Calculated properties

Lu2O2(O2) (space group C2/m) / r2SCAN, of the electrons alone, at long wavelengths / birefringence: 0.162 / refractive index: 1.993
Nb2Se3 (space group P21/m) / r2SCAN, from the Fermi surface / mean plasma frequency: 1.72 eV
MgBeS2 (space group Pna21) / r²SCAN / Debye mean of the sound speeds: 4.45 km/s / highest sound speed in any direction: 7.72 km/s / lowest sound speed in any direction: 3.62 km/s / acoustic impedance of a polycrystal: 16.5 MRayl / least lattice thermal conductivity at 300 K by Cahill's model: 1.03 W/(m K)
BaNb7O9 (space group P4/mmm) / r²SCAN / magnetic moment: 0.00 μB/atom
copper(I) telluride (space group P-3m1) / HSE / volume: 21.1 Å³/atom
Ag2MgSiSe4 (space group I-4), temperature: 600, bands: hse06, carriers: electrons, doping: 19 / phonons at Γ and the response to a field (r2SCAN) / static permittivity, as AMSET was given it: 8.7 / polar phonon's effective energy: 24 meV
Ni7PdSi8 (space group P-1), (011) surface, no spin / r²SCAN / surface energy: 1.78 J/m2
Si2BP (space group I-42d) / GW (G0W0 from r2SCAN) / theoretical band gap: 1.07 eV
lanthanum copper oxyselenide (space group P4/nmm), temperature: 300, grain: 20 / Boltzmann equation in PET-MAD, on a structure that the potential relaxed and DFT didn't / mean width of the phonons, as a share of their frequency, at 300 K by the Boltzmann equation in a learned potential: 10.89 %
AgZn2AlO4 (space group I-42m) / r²SCAN / formation energy: -1.81 eV/atom
Hg2InBi5 (space group Cm), (111) surface / r2SCAN+rVV10 / surface energy: 0.43 J/m2
CuGeAsS (space group R3m) / r²SCAN / magnetic moment: 0.00 μB/atom
gahnite (zinc aluminate) / r²SCAN / lattice thermal conductivity along a at 300 K by the Boltzmann equation in r2SCAN: 29.18 W/(m K) / lattice thermal conductivity along b at 300 K by the Boltzmann equation in r2SCAN: 29.18 W/(m K) / lattice thermal conductivity along c at 300 K by the Boltzmann equation in r2SCAN: 29.18 W/(m K) / free path beyond which half of the heat is carried at 300 K by the Boltzmann equation in r2SCAN: 109.0 nm / mean lattice thermal conductivity with one isotope of each element at 300 K by the Boltzmann equation in r2SCAN: 30.08 W/(m K) / share of the heat-carrying phonons' scattering that is by four-phonon collisions at 300 K by the Boltzmann equation in r2SCAN: 2.7 % [experiment: thermal conductivity = 27.3 W/(m K) (ceramic, 97.0% dense, xenon flash)]
Ni2Si (space group Pnma) / r²SCAN / magnetic moment: 0.00 μB/atom
TiMnFe4 (space group F-43m) / r²SCAN / density: 7.02 g/cm³ / energy above competing phases: -8 meV/atom / cohesive energy: 4.55 eV/atom / states at Fermi level: 0.43 per eV per atom
MgSnAsP (space group I212121) / HSE / theoretical band gap: 1.68 eV